DFT results

## titanium disilicide in Fddd, Fe interstitial (Fe(i))
r2SCAN results
Fe Bader charge: -1.82 e
magnetic moment on the Fe atom: 0.0 μ_B
V_rel: 16.7 Å³
minimum Fe-Si distance: 2.06 angstrom
minimum Fe-Ti distance: 2.49 angstrom

## one Fe atom on free-standing graphene with a four-atom hole (one C and its three neighbours), where it lands
r2SCAN+rVV10 results
q_Bader(Fe): 0.97 e
minimum Fe–C distance: 1.84 angstrom

## single Fe atom on freestanding monolayer 1H-WS2 with one W and three adjacent S atoms removed from the upper face, adsorbed state for incidence from below
r2SCAN+rVV10 results
q_Bader(Fe): 0.68 e
Hirshfeld moment on Fe: 2.70 μ_B
net spin moment: 2 μ_B
minimum Fe–S distance: 2.22 angstrom
minimum Fe–W distance: 3.01 angstrom

## Fe single atom on defective free-standing 1H-WSe2 monolayer with a seven-atom vacancy (1 W + its 6 Se neighbours), as adsorbed
r2SCAN+rVV10 results
q_Bader(Fe): 0.37 e
Hirshfeld moment on Fe: 3.62 μ_B
net spin moment: 2 μ_B
minimum Fe–W distance: 2.83 angstrom

## Fe single atom on defective free-standing 1H-MoS2 monolayer with a seven-atom vacancy (1 Mo + its 6 S neighbours), as adsorbed
r2SCAN+rVV10 results
q_Bader(Fe): 0.28 e
Hirshfeld moment on Fe: 3.50 μ_B
net spin moment: 2 μ_B
minimum Fe–Mo distance: 2.98 angstrom

## GaN in F-43m, Fe on Ga's site at the intrinsic stacking fault on (111), charge 0
r2SCAN results
Q_Bader(Fe), site nearest the fault plane: 1.54 e
dNN(Fe), site closest to fault plane: 1.961 angstrom
QTAIM charge of Fe at a site remote from the fault: 1.52 e
distance between Fe and its closest neighboring atom, far from the fault: 1.964 angstrom
relaxation volume at a bulk-like site far from the fault plane: 0.8 Å³

## scandium trialuminide in Pm-3m, Sc-site Fe at the (111) superlattice intrinsic stacking fault, R = 1/3[-1-12]
r2SCAN results
Q_Bader(Fe), site nearest the fault plane: -0.50 e
dNN(Fe), site closest to fault plane: 2.667 angstrom
QTAIM charge of Fe at a site remote from the fault: -0.32 e
distance between Fe and its closest neighboring atom, far from the fault: 2.809 angstrom
relaxation volume at a bulk-like site far from the fault plane: -9.1 Å³

## one Fe atom on free-standing monolayer 1T-ZrS2 with one S vacancy in the upper face, where it lands from above
r2SCAN+rVV10 results
q_Bader(Fe): 0.22 e
Hirshfeld moment on Fe: 2.99 μ_B
net spin moment: 2 μ_B
minimum Fe–S distance: 2.29 angstrom
minimum Fe–Zr distance: 2.72 angstrom